First-principles data

Crystal; Space group; Case; Functional; Remark; Result
He–Sc pair (neutral atoms, isolated); -; lowest electronic state found, relative to the separate atoms; scalar-relativistic Hartree-Fock; not checked against measurements; "interaction energy at a separation of 1.2 Å 8.035 eV; interaction energy at a separation of 1.3 Å 5.475 eV; interaction energy at a separation of 1.4 Å 3.775 eV; interaction energy at a separation of 1.5 Å 2.661 eV; interaction energy at a separation of 1.6 Å 1.937 eV; interaction energy at a separation of 1.8 Å 1.153 eV"
F-substituted, OH-terminated amorphous InGaZnO4 (rearranged, 1.7 OH nm⁻² replaced); -; reaction OH(surface) + 1/2 F2(g) → F(surface) + 1/2 O2(g) + 1/2 H2(g), 1.16 nm² cell; rev-vdW-DF2//r2SCAN+rVV10; "not checked against measurements; one patch of a glass that a learned potential made"; average reaction energy from zero to this coverage -0.65 eV
the reaction SiF3* → SiF2* + F* on Ru(0001); -; -; RPBE//rev-vdW-DF2; -; activation energy from the adsorbed reactant 1.11 eV
ditantalum nitride (Ta2N); P-3m1; r2SCAN structure; HSE06 hybrid DFT; -; "ballistic conductance per unit area across the (0001) plane 0.908 ×10¹⁵ S/m²; ballistic conductance per unit area across the (10-10) plane 0.676 ×10¹⁵ S/m²; ballistic conductance per unit area across the (11-20) plane 0.680 ×10¹⁵ S/m²; ballistic conductance per unit area across the (10-11) plane 0.733 ×10¹⁵ S/m²"
solid ScF3; Pm-3m; etch reaction ScF3(s) + 2 CO(g) → ScF3(CO)2(g); r2SCAN+rVV10; -; overall reaction energy, normalized per atom removed 2.63 eV
LaRh; Cmcm; axes a < c < b; r2SCAN + Boltzmann transport with electron-phonon scattering; this method missed its lab check; "phonon-limited electrical resistivity along a at 295 K 31.3 micro-ohm cm; phonon-limited electrical resistivity along b at 295 K 46.2 micro-ohm cm; electron-phonon resistivity at 295 K along [001] 19.4 micro-ohm cm; phonon-limited electrical resistivity at 295 K from the direction-averaged conductivity 28.5 micro-ohm cm; electron mean free path λ at 295 K, from the ρλ product and the phonon-limited resistivity 9.70 nm"
β-phase Ga2O3 (C2/m) doped on Ga sites to Sb/(Sb + Ga) = 1.67 at.% (6.3×10²⁰ Sb atoms/cm³); -; periodic array of neutral dopants, site beside 6 O, at the undoped r2SCAN lattice, site symmetry m, no spin-orbit coupling; LAK on r2SCAN geometries; "not checked against measurements; another form is close in energy, and other methods may prefer it"; "calculated mean energy of the Sb s level in the gap (above the valence band edge) 2.40 eV; calculated bottom of the Sb s level in the gap (above the valence band edge) 2.29 eV; calculated top of the Sb s level in the gap (above the valence band edge) 2.42 eV; filling of the Sb s level in the gap 100 %; share on Sb of the Sb s level in the gap 35 %"
step in which adsorbed AlH2 and adsorbed CuCl react to give adsorbed AlH2Cl and adsorbed Cu on Al-terminated θ-CuAl2(001); -; -; harmonic transition-state theory on RPBE//rev-vdW-DF2; "the saddle is only one stage's, and another may be higher; a lower minimum lies just before the saddle; DFT didn't follow the whole path"; "log10(k_f/s⁻¹) at 200 °C, per site at unit coverages 10.4; log10(k_f/s⁻¹) at 300 °C, per site at unit coverages 10.8; log10(k_f/s⁻¹) at 400 °C, per site at unit coverages 11.1"
beta-silicon nitride; P63/m; H_i-H_i, charge -1, spin 1/2, about Cs symmetry, nucleus: N with 3 Si at 1.70 to 1.74 Å, 1.74 Å from the atom with the most spin; HSE06 hybrid DFT; this charge is never the stable one; N_p↑ − N_p↓ in the atom's PAW sphere 0.036 electrons
Si(100)-(2×1), with one H on each dimer atom; -; Zr atom (bonded to 4 Cl and H) of intact adsorbed ZrCl4, coverage 0.85 per nm²; r2SCAN on r2SCAN+rVV10 geometries; -; Zr Bader charge (ground state) 2.32 e
gaseous MoMe(CO); -; name: carbonyl(methyl)molybdenum; PBE0-D3(BJ)//ωB97X-D3(BJ); -; change in electronic energy from sextet to quartet 0.23 eV
AlN, layered hexagonal, buckling suppressed by constraint, cation-site dopants Zn (8.33%) and Si (8.33%); -; clamped to the wurtzite phase's (0001) plane at -1% biaxial strain, one quasi-random Al40Zn4Si4N48 cell; r2SCAN meta-GGA; not checked against measurements; ΔE relative to the wurtzite film 534.0 meV per formula unit
MoZn7; Fm-3m; r2SCAN structure; r2SCAN + Boltzmann transport with a constant mean free path; this method missed its lab check; ordinary Hall coefficient R_0 in the weak-field limit at 295 K (negative for electron-like carriers) -2.62 ×10⁻¹⁰ m³/C
fragmentation pathway [NbO(OH)2]⁺ → Nb(OH)2 + [O]⁺ (gas phase); -; -; ωB97M-V//ωB97X-D3(BJ); not checked against measurements; dissociation energy D_0 13.33 eV
the gas-phase dissociation GeMeCl2⁻ → GeCl2 + CH3⁻; -; -; ωB97M-V//ωB97X-D3(BJ); not checked against measurements; dissociation energy D_0 4.08 eV
HfO2/InAs(001) stack (In-terminated substrate); -; "O atom (bonded to 1 Hf at 2.05 Å and 2 In at 2.10 to 2.13 Å; at the interface) in a stack"; HSE06 hybrid DFT; one small model of the interface; IAO-derived net atomic charge q(O) in the ground state -0.83 e